At the r2SCAN+rVV10 level, triclinic C6Al2Cl10N2S4 (P-1) (3 GPa) (remark: doubtful) shows an average electron effective mass of 2.29 mₑ.
At the WC level, monoclinic Hf4N3 (C2/m) shows an electronic density of states near the Fermi level (within about 0.2 eV) of 0.355 states/eV per atom.
At the r2SCAN level, rhombohedral TaNb6Co6 (R-3m) ((10-10) biaxial strain, ε = +0.75%) shows a V/N of 14.2 Å³/atom.
According to r2SCAN, Ta3Co2Mo4 (P-3m1) has an electronic density of states near the Fermi level (within about 0.2 eV) of 0.766 states/eV per atom, a degree of spin polarisation around E_F of 30.75 % and a maximum spin magnetic moment on a single atom of 1.821 μB.
At the HSE06 level, hexagonal Rb2NaBi (P63/mmc) (same cell size and shape as K2NaBi) shows a calculated bandgap energy of 0.51 eV.
At the vdW-DF3-opt1 level, orthorhombic In2Te (Fmm2) shows an electronic density of states near the Fermi level (within about 0.2 eV) of 0.302 states/eV per atom and a mean Fermi velocity ⟨v_F⟩ of 6.713 10⁵ m/s.
At the r2SCAN level, Hf4NbN4 (I4/m) (at 10 GPa) shows a unit-cell edge length a of 6.954 Å, a lattice parameter c of 4.481 Å, a density ρ of 13.23 g/cm3, an average distance from each atom to its closest neighbor of 2.188 Å, a minimum first-shell coordination distance d_min of Hf of 2.183 Å and a distance from hafnium to the furthest atom in its first coordination sphere of 2.241 Å.
At the GW (G₀W₀@r2SCAN) level, orthorhombic Cd2AlNS2 (Cmc21) shows a calculated E_g (direct) of 2.824 eV.
According to MACE-MPA-0 (machine-learned potential), orthorhombic PbMg2O3 (Immm) has a G_H of 53.77 GPa, a Young's modulus E in the Hill approximation of 139.2 GPa, a Voigt-Reuss-Hill Poisson ratio ν_VRH of 0.294, a polycrystalline longitudinal sound velocity of 5.319 km/s, a polycrystalline transverse sound velocity of 2.873 km/s and a Θ_D (elastic) of 407.0 K.
According to PBEsol+DMFT, tetragonal Fe6Co2PtNi (P4mm) has a max. long-lived d moment (PM state) of 2.604 μB and a largest instantaneous d-shell magnetic moment of 2.817 μB.
According to PBEsol+DMFT, triclinic PdInCl6 (P-1) has a max. long-lived d moment (PM state) of 0.615 μB and a largest instantaneous d-shell magnetic moment of 1.129 μB.
At the HSE06 level, rhombohedral NaCdF3 (R3c) (+1% strain applied along the [11-20] axis) shows a calculated bandgap energy of 5.51 eV.